At the SevenNet-0 (machine-learned potential) level, MgZn5Te6 (R3) shows an isotropic shear modulus μ (Hill approximation) of 14.37 GPa, a modulus of elasticity (Hill average) of 38.60 GPa, an elastic stiffness c11 of 61.36 GPa, an elastic stiffness c12 of 33.71 GPa, an elastic stiffness c13 of 28.25 GPa and an elastic stiffness c33 of 65.51 GPa. According to DFT (LDA), CsRb3I2Br2 (I4/mmm) has an isotropic shear modulus μ (Hill approximation) of 6.64 GPa, a modulus of elasticity (Hill average) of 17.52 GPa, an elastic stiffness c11 of 40.77 GPa, an elastic stiffness c12 of 3.43 GPa and an elastic stiffness c13 of 3.65 GPa. According to DFT (PBE), Ga<sub>3</sub>InAs<sub>4</sub> (P3m1) (remark: doubtful) has an isotropic shear modulus μ (Hill approximation) of 31.87 GPa, a modulus of elasticity (Hill average) of 80.42 GPa, an elastic stiffness c11 of 99.20 GPa, an elastic stiffness c12 of 41.11 GPa, an elastic stiffness c13 of 24.66 GPa and an elastic stiffness c33 of 127.1 GPa. At the SevenNet-l3i5 (machine-learned potential) level, PbSrF<sub>4</sub> (R-3m) shows an isotropic shear modulus μ (Hill approximation) of 28.73 GPa, a modulus of elasticity (Hill average) of 75.29 GPa, an elastic stiffness c11 of 102.5 GPa, an elastic stiffness c12 of 46.01 GPa, an elastic stiffness c13 of 48.94 GPa and an elastic stiffness c33 of 102.8 GPa. At the PET-OMat-S (machine-learned potential) level, Sn<sub>6</sub>AgCoAu<sub>4</sub> (P3m1) shows an isotropic shear modulus μ (Hill approximation) of 19.94 GPa, a modulus of elasticity (Hill average) of 54.56 GPa, an elastic stiffness c11 of 86.44 GPa, an elastic stiffness c12 of 60.73 GPa, an elastic stiffness c13 of 52.03 GPa and an elastic stiffness c33 of 122.7 GPa. According to PET-OMAD-S (machine-learned potential), HfTi<sub>2</sub>CN<sub>2</sub> (P3m1) has an isotropic shear modulus μ (Hill approximation) of 166.8 GPa, a modulus of elasticity (Hill average) of 409.2 GPa, an elastic stiffness c11 of 461.2 GPa, an elastic stiffness c12 of 131.8 GPa, an elastic stiffness c13 of 156.6 GPa and an elastic stiffness c33 of 433.4 GPa. According to PET-OMAD-S (machine-learned potential), Hg<sub>3</sub>SeTe<sub>2</sub> (P3m1) has an isotropic shear modulus μ (Hill approximation) of 11.85 GPa, a modulus of elasticity (Hill average) of 32.55 GPa, an elastic stiffness c11 of 63.53 GPa, an elastic stiffness c12 of 34.07 GPa, an elastic stiffness c13 of 30.19 GPa and an elastic stiffness c33 of 68.80 GPa. According to DFT (PBE), AlInSb<sub>2</sub> (R3m) has an isotropic shear modulus μ (Hill approximation) of 23.59 GPa, a modulus of elasticity (Hill average) of 59.61 GPa, an elastic stiffness c11 of 77.29 GPa, an elastic stiffness c12 of 26.55 GPa and an elastic stiffness c13 of 21.94 GPa. At the DFT (PBE) level, ZnCdCa<sub>2</sub>S<sub>4</sub> (P4/mmm) shows an isotropic shear modulus μ (Hill approximation) of 35.65 GPa, a modulus of elasticity (Hill average) of 90.08 GPa, an elastic stiffness c11 of 120.8 GPa, an elastic stiffness c12 of 34.01 GPa, an elastic stiffness c13 of 35.14 GPa and an elastic stiffness c33 of 120.5 GPa. According to MACE-MPA-0 (machine-learned potential), Al<sub>4</sub>CdZnO<sub>8</sub> (F-43m) has an isotropic shear modulus μ (Hill approximation) of 75.27 GPa, a modulus of elasticity (Hill average) of 197.5 GPa, an elastic stiffness c11 of 231.0 GPa, an elastic stiffness c12 of 146.6 GPa, an elastic stiffness c44 of 110.8 GPa and a polycrystalline Poisson's ratio ν (Hill average) of 0.312. At the DFT (LDA) level, PbSc2Te4 (R-3m) shows an isotropic shear modulus μ (Hill approximation) of 19.80 GPa, a modulus of elasticity (Hill average) of 50.19 GPa, an elastic stiffness c11 of 74.34 GPa, an elastic stiffness c12 of 22.25 GPa and an elastic stiffness c13 of 20.22 GPa. According to PET-OMat-S (machine-learned potential), W<sub>3</sub>TaN<sub>4</sub> (P-3m1) has an isotropic shear modulus μ (Hill approximation) of 205.7 GPa, a modulus of elasticity (Hill average) of 516.9 GPa, an elastic stiffness c11 of 627.6 GPa, an elastic stiffness c12 of 272.0 GPa, an elastic stiffness c13 of 170.5 GPa and an elastic stiffness c33 of 698.5 GPa. At the MACE-MPA-0 (machine-learned potential) level, NbBiY<sub>2</sub>O<sub>7</sub> (Imma) shows an isotropic shear modulus μ (Hill approximation) of 72.44 GPa, a modulus of elasticity (Hill average) of 187.0 GPa, a polycrystalline Poisson's ratio ν (Hill average) of 0.291, a polycrystalline longitudinal sound velocity of 6.273 km s⁻¹, a polycrystalline shear wave velocity of 3.406 km s⁻¹ and a Debye temperature from elastic wave velocities of 466.1 K. According to MACE-MPA-0+D3(BJ) (machine-learned potential), ordered Ba₀.₅Ca₀.₅TiO₃ (Fm3̄m) (on the lattice of BaSrTi2O6) has an isotropic shear modulus μ (Hill approximation) of 106.0 GPa, a modulus of elasticity (Hill average) of 263.7 GPa, an elastic stiffness c11 of 300.7 GPa, an elastic stiffness c12 of 107.3 GPa, an elastic stiffness c44 of 112.7 GPa and a polycrystalline Poisson's ratio ν (Hill average) of 0.244. At the PET-OMat-S (machine-learned potential) level, VTiNb<sub>2</sub>O<sub>8</sub> (C2/m) shows an isotropic shear modulus μ (Hill approximation) of 79.90 GPa, a modulus of elasticity (Hill average) of 209.9 GPa, a polycrystalline Poisson's ratio ν (Hill average) of 0.313, a polycrystalline longitudinal sound velocity of 7.725 km s⁻¹, a polycrystalline shear wave velocity of 4.027 km s⁻¹ and a Debye temperature from elastic wave velocities of 592.8 K. At the DFT (PBEsol) level, cubic strontium disilicide shows an isotropic shear modulus μ (Hill approximation) of 31.88 GPa, a modulus of elasticity (Hill average) of 81.87 GPa, an elastic stiffness c11 of 86.47 GPa, an elastic stiffness c12 of 51.60 GPa, an elastic stiffness c44 of 47.71 GPa and a polycrystalline Poisson's ratio ν (Hill average) of 0.284. According to MACE-MPA-0 (machine-learned potential), GaSc<sub>2</sub>YN<sub>4</sub> (P4/mmm) (in the YSc<sub>2</sub>InN<sub>4</sub> lattice) has an isotropic shear modulus μ (Hill approximation) of 93.82 GPa, a modulus of elasticity (Hill average) of 230.4 GPa, an elastic stiffness c11 of 306.1 GPa, an elastic stiffness c12 of 32.16 GPa, an elastic stiffness c13 of 93.54 GPa and an elastic stiffness c33 of 221.3 GPa. At the MACE-MPA-0 (machine-learned potential) level, In<sub>2</sub>CaSe<sub>4</sub> (I-42m) shows an isotropic shear modulus μ (Hill approximation) of 6.78 GPa, a modulus of elasticity (Hill average) of 18.61 GPa, an elastic stiffness c11 of 35.75 GPa, an elastic stiffness c12 of 30.56 GPa, an elastic stiffness c13 of 16.75 GPa and an elastic stiffness c33 of 26.88 GPa. At the DFT (PBEsol) level, InScN<sub>2</sub> (P4/mmm) shows an isotropic shear modulus μ (Hill approximation) of 122.3 GPa, a modulus of elasticity (Hill average) of 303.7 GPa, an elastic stiffness c11 of 385.3 GPa, an elastic stiffness c12 of 84.66 GPa and an elastic stiffness c13 of 127.6 GPa. According to PET-OMAD-S (machine-learned potential), WV<sub>2</sub>N<sub>3</sub> (P-62c) has an isotropic shear modulus μ (Hill approximation) of 226.3 GPa, a modulus of elasticity (Hill average) of 554.0 GPa, an elastic stiffness c11 of 588.4 GPa, an elastic stiffness c12 of 172.7 GPa, an elastic stiffness c13 of 187.6 GPa and an elastic stiffness c33 of 764.1 GPa. At the PET-OMat-S (machine-learned potential) level, RuBiO<sub>3</sub> (R3c) shows an isotropic shear modulus μ (Hill approximation) of 54.11 GPa, a modulus of elasticity (Hill average) of 144.3 GPa, an elastic stiffness c11 of 267.3 GPa, an elastic stiffness c12 of 173.0 GPa, an elastic stiffness c13 of 102.9 GPa and an elastic stiffness c33 of 137.9 GPa. According to DFT (r2SCAN), AlCoMnNb (F-43m) has an isotropic shear modulus μ (Hill approximation) of 132.2 GPa, a modulus of elasticity (Hill average) of 329.7 GPa, an elastic stiffness c11 of 392.1 GPa, an elastic stiffness c12 of 129.1 GPa and an elastic stiffness c44 of 132.7 GPa. At the SevenNet-0 (machine-learned potential) level, NiPtPd<sub>2</sub>Si<sub>4</sub> (Pm) shows an isotropic shear modulus μ (Hill approximation) of 32.61 GPa, a modulus of elasticity (Hill average) of 91.04 GPa, a polycrystalline Poisson's ratio ν (Hill average) of 0.396, a polycrystalline longitudinal sound velocity of 4.768 km s⁻¹, a polycrystalline shear wave velocity of 1.981 km s⁻¹ and a Debye temperature from elastic wave velocities of 273.9 K. According to PET-OMat-S (machine-learned potential), YHfFe4 (F-43m) has an isotropic shear modulus μ (Hill approximation) of 52.15 GPa, a modulus of elasticity (Hill average) of 131.2 GPa, an elastic stiffness c11 of 151.2 GPa, an elastic stiffness c12 of 59.99 GPa, an elastic stiffness c44 of 57.05 GPa and a polycrystalline Poisson's ratio ν (Hill average) of 0.258.